DFT results

HSE06-D3(BJ)//r2SCAN+rVV10 with a CCSD(T) cluster correction gives the reaction CH3* + H* → CH4(g) (recombinative desorption) at two neighbouring rebonded atoms at a step's foot (Ge-CH3 and Ge-H) on otherwise Cl-terminated Si(001)-(2×1) with rebonded SB steps (4.73 nm² slab cell) (remark: not checked against measurements; a state with two lone dangling bonds may have a lower, spin-polarized form) a reaction energy to the adsorbed products, before desorption of 1.39 eV.
rev-vdW-DF2//r2SCAN+rVV10 gives the reaction HfCl4 → HfCl3* + Cl* at a full inhibitor layer of acetylacetone (enol) (bound by Hacac → C5H7O2* + ½ H2; 3.4 per nm²) on clean TiN(100) (lateral cell area: 1.78 nm²) (remark: not checked against measurements) a ΔE_rxn (separated reactants → adsorbed products) of 0.38 eV.
HSE06-D3(BJ)//r2SCAN+rVV10 predicts that the reaction C6H6N* + H* → aniline at a full inhibitor layer of aniline (bound by aniline + OH* → C6H6N* + H2O; 4.2 per nm²) on non-crystalline HfO2 with 6.7 surface OH groups per square nanometer (lateral cell area: 1.19 nm²) (remark: r2SCAN+rVV10 missed its lab check on layers' densities and losses; one patch of a glass that a learned potential made; other bonds change too) has a ΔE_rxn to the separated products of 1.26 eV and a reaction energy for desorption of the gaseous product of 1.62 eV.
r2SCAN+rVV10 predicts that the etch step H(g) → H (on its neighbour Si), with the surface's Si-Si parted (the first reaction of H• near the Si-Si back bond of (*Si)2(*SiH)SiH) on dimer-reconstructed Si(100)-(2×1) surface with each dimer atom capped by one H (lateral cell area of 1.18 nm²) (remark: not checked against measurements) has a reaction energy from the separated reactants to the product of -1.02 eV.
rev-vdW-DF2 gives the CCCHCHCC + O → CCCHCCC + OH reaction with all species adsorbed on Mo(321) (remark: not checked against measurements) a reaction energy for separately adsorbed reactants and products of 0.86 eV.
r2SCAN+rVV10//rev-vdW-DF2 predicts that the reaction CCCC* → CCC* + C* on Rh(211) (remark: not checked against measurements; the slab's lower magnetic state isn't used) has a reaction energy for separately adsorbed reactants and products of -0.45 eV.
optB88-vdW//rev-vdW-DF2 predicts that the reaction SiH4* → SiH3* + H* on Ni-terminated δ-Ni2Si(100) (axes b < a < c) (remark: not checked against measurements) has a reaction energy for separately adsorbed reactants and products of -0.30 eV.
rev-vdW-DF2 gives the Ti(CH3)Cl2* + AlH3Cl* → TiH(CH3)Cl2* + AlH2Cl* step on the (110) surface of Al3Ti with Al termination (remark: this method puts whole depositions too far uphill) a reaction energy for separately adsorbed reactants and products of -0.51 eV.
r2SCAN+rVV10 predicts that the reaction Ru(cymene)(chd) → Ru(cymene)* + chd (Ru(cymene)(chd) = (1,3-cyclohexadiene)(p-cymene)ruthenium) on amorphous WO3 with 4.1 OH per nm² (a model of tungsten's native oxide) (1.46 nm² cell) (remark: not checked against measurements; one patch of a glass that a learned potential made) has a ΔE_rxn (separated reactants → separated products) of 0.14 eV.
ωB97M-V//r2SCAN+rVV10 predicts that the reaction O-H* + O-Hf(OH)3* → (O)2Hf(OH)2* + H2O (condensation; following O-H* + HfCl4 → O-HfCl3* + HCl and then O-HfCl3* + H2O → O-HfCl2(OH)* + HCl and then O-HfCl2(OH)* + H2O → O-HfCl(OH)2* + HCl and then O-HfCl(OH)2* + H2O → O-Hf(OH)3* + HCl; the grafted Hf is bonded to one O and two OH of the surface) on α-Al2O3(0001), hydroxylated, 15.3 bridging OH groups/nm² (1.37 nm² slab cell) (remark: not checked against measurements) has a ΔE_rxn (separated products) of 1.72 eV, a ΔEr at the best site identified, products at infinite separation of 1.55 eV, a reaction energy to the adsorbed products, before desorption of 0.31 eV and an energy cost of desorbing the gaseous product from the surface of 1.40 eV.
PBE0-D3(BJ) on r2SCAN+rVV10 geometries gives the reaction Si-H + HF → Si-F + H2 of one molecule with one Si-H bond in amorphous Si:H at 10 at.% H concentration (cell composition H12Si108) (at one 1.49 Å bond picked for a low transition state, with the attacked Si bonded to H at 1.49, H at 1.49, Si at 2.30 and Si at 2.30 Å, and the leaving H to Si at 1.49 Å, the 2nd of 2 such) (remark: the same calculation in r2SCAN+rVV10 missed its lab check on reaction energies; a learned potential made the glass; some cells of the glass have a lower form) a net reaction energy (zero at infinitely separated molecule and glass, byproduct evolved as free gas, exothermic negative) of -0.78 eV.
PBE0-D3(BJ) on r2SCAN+rVV10 geometries predicts that the reaction Zr-O + NH3 → Zr-NH2 + H-O of one molecule with one Zr-O bond in ZrO2 in the amorphous state (lowest of all such bonds tested) (remark: the same calculation in r2SCAN+rVV10 missed its lab check on reaction energies; a learned potential made the glass; the search is unsure in glasses with a metal; the attacked bond doesn't fully break) has an energy change on reaction, starting from the free gas and the gas-free glass (negative when favoured) of -0.13 eV.
rev-vdW-DF2 gives Ni(CH2CHCH2)2* → Ni(CH2CHCH2)* + CH2CHCH2* on Ni(111) (remark: this method puts whole depositions too far uphill) a reaction energy for separately adsorbed reactants and products of -0.16 eV.
rev-vdW-DF2 gives dissociation of adsorbed TiI3 into TiI2* and I* on Si-terminated C54 TiSi2(111) (remark: this method puts whole depositions too far uphill) a reaction energy for separately adsorbed reactants and products of 0.09 eV.
rev-vdW-DF2//r2SCAN+rVV10 gives the reaction BH3(g) + H* → BH2* + H2(g) (exchange with a surface group; the two bonds swap partners) at a surface Ge atom on H/Ge(111) (1.25 nm² slab cell) (remark: not checked against measurements) a ΔE_rxn from the separated reactants to the separated products of -0.11 eV.
RPBE//r2SCAN+rVV10 gives the reaction HCOOH → CHO2* + H* (by C-H scission) on bare Cu(111) slab (lateral cell area: 0.88 nm²) (remark: not checked against measurements) a ΔE_rxn (separated reactants → adsorbed products) of 0.80 eV.
rev-vdW-DF2//r2SCAN+rVV10 predicts that the reaction OH* + AcOH → OAc* + H2O (AcOH = acetic acid) on non-crystalline SiO2 with 4.1 surface OH groups per square nanometer (lateral cell area: 1.45 nm²) (remark: not checked against measurements; one patch of a glass that a learned potential made; the slab has a lower form) has a ΔE_rxn (separated reactants → adsorbed products) of -0.46 eV, a ΔE_rxn (separated reactants → separated products) of 0.08 eV, an overall energy change from isolated reactants to isolated products (with annealing of the surface) of -0.14 eV and a reaction energy for desorption of the gaseous product of 0.53 eV.
rev-vdW-DF2 gives the decomposition of adsorbed BHN(C(CH3)(NCH3))(CH3) to adsorbed N,N'-dimethylacetamidinate and adsorbed BH over Ir(111) (Me-amd: N,N'-dimethylacetamidinate) (remark: not checked against measurements) a reaction energy for separately adsorbed reactants and products of 0.00 eV.
r2SCAN+rVV10//rev-vdW-DF2 gives the splitting of adsorbed Ta(NH)I2 into adsorbed TaNI2 and one hydrogen adatom on the nitrogen-terminated (10-11) plane of epsilon-phase TaN (remark: this method puts whole depositions too far uphill) a reaction energy for separately adsorbed reactants and products of -0.68 eV.
rev-vdW-DF2 predicts that the surface reaction Al(N(CH3)2)F2(ads) → Al(N(CH3)2)F(ads) + F(ads) on Al-terminated γ-TiAl(110) (remark: this method puts whole depositions too far uphill) has a reaction energy for separately adsorbed reactants and products of 0.50 eV.
ωB97M-V//r2SCAN+rVV10 gives the reaction O-H* + Hf(NMe2)4 → O-Hf(NMe2)3* + HNMe2 (with further changes of bonds; Hf(NMe2)4 = tetrakis(dimethylamido)hafnium) on amorphous Si2N2O with 1.7 NH2, 3.4 OH and 3.4 NH per nm² (1.18 nm² cell) (remark: not checked against measurements; its edge-sharing tetrahedra may be unusually reactive; one patch of a glass that a learned potential made; other bonds change too; the slab has a lower form) a ΔE_rxn (separated reactants → adsorbed products) of -2.51 eV, a ΔE_rxn (separated reactants → separated products) of -1.90 eV and a reaction energy for desorption of the gaseous product of 0.61 eV.
RPBE//rev-vdW-DF2 predicts that the CH2C + O → CHC + OH reaction with all species adsorbed on Ru(10-11) (remark: not checked against measurements) has a reaction energy for separately adsorbed reactants and products of 0.39 eV.
r2SCAN+rVV10 predicts that the reaction Si-H + HBr → Si-Br + H2 of one molecule with one Si-H bond in amorphous SiN:H containing 20 at.% hydrogen (modeled as Si44N62H26) (for a single 1.48 Å bond chosen for its low-energy transition state, bond lengths at the attacked atom Si–H 1.48 Å and Si–N 1.74, 1.75 and 1.78 Å, departing H bound to 1 Si) (remark: this method missed its lab check on reaction energies; the glass is a bond-switching model) has a net reaction energy (zero at infinitely separated molecule and glass, byproduct evolved as free gas, exothermic negative) of -0.85 eV.
rev-vdW-DF2 gives the reaction Al(iPr-amd)Cl2* → Al(iPr-amd)Cl* + Cl* on Al/Co-terminated CoAl(110) (iPr-amd: N,N'-diisopropylacetamidinate) (remark: this method puts whole depositions too far uphill; the program warned about an electronic state) a reaction energy for separately adsorbed reactants and products of -0.68 eV.
rev-vdW-DF2//r2SCAN+rVV10 predicts that the reaction C3H9OSi* + H* → C3H10OSi at a full inhibitor layer of (dimethylamino)trimethylsilane (bound by SiMe3(NMe2) + H* → SiC3H9* + C2H7N; 2.0 per nm²) on β-Si3N4(0001) with surface group densities of 6.0 nm⁻² (OH) and 6.0 nm⁻² (NH) (lateral cell area: 1.50 nm²) (remark: r2SCAN+rVV10 missed its lab check on layers' densities and losses; the product isn't quite the equation's; the slab has a lower form) has a ΔE_rxn to the separated products of 4.04 eV.
r2SCAN+rVV10//rev-vdW-DF2 gives cleavage of bromine from surface-bound SiBr3Cl, with SiBr2Cl and Br both staying adsorbed, on TaSi2(10-12) terminated by silicon (remark: not checked against measurements) a reaction energy for separately adsorbed reactants and products of -1.33 eV.
rev-vdW-DF2 predicts that the surface reaction Si3H8* + Br* → SiH3SiH2SiH2* + HBr* on the Si-terminated (112) surface of tetragonal MoSi2 (remark: not checked against measurements) has a reaction energy for separately adsorbed reactants and products of 0.63 eV.
optB88-vdW//rev-vdW-DF2 gives the fragmentation of the cyclic adsorbate C(CH2CH3)(SiCl3)CHCHCHCH into ethyl-Cp and SiCl3 adspecies on the nickel/silicon-terminated (111) facet of NiSi (remark: not checked against measurements) a reaction energy for separately adsorbed reactants and products of -1.28 eV.
RPBE//rev-vdW-DF2 gives the reaction SiI* → I* + Si* on Co/Si-terminated CoSi(100) (remark: not checked against measurements) a reaction energy for separately adsorbed reactants and products of 0.10 eV.
RPBE//rev-vdW-DF2 predicts that the reaction SiHN(C(CH3)(NCH3))(CH3)* → Me-amd* + SiH* on Si-terminated CoSi2(111) (Me-amd: N,N'-dimethylacetamidinate) (remark: not checked against measurements) has a reaction energy for separately adsorbed reactants and products of -0.13 eV.
optB88-vdW//rev-vdW-DF2 predicts that the reaction RhCl(PF3)* → RhCl* + PF3* on Si-terminated MnP-type RhSi(011) (axes b < a < c) (remark: this method puts whole depositions too far uphill) has a reaction energy for separately adsorbed reactants and products of 0.50 eV.
optB88-vdW//rev-vdW-DF2 predicts that the splitting of surface-bound CH3C(CH)(CH2)NH2 into surface-bound CH3C(C)(CH2)NH2 and one hydrogen adatom on the (001) face of beta-Mo2N terminated by molybdenum and nitrogen (remark: not checked against measurements) has a reaction energy for separately adsorbed reactants and products of -0.12 eV.